First-principles data

compound; symmetry; case; theory; net moment [μB/atom]
rhombohedral CoNiCu2(11-20) surface; R3m; film thickness 3.7 Å; HSE06; 0.7
D022 VAl3; I4/mmm; (100) surface, 5.6 Å film; LDA; 0.1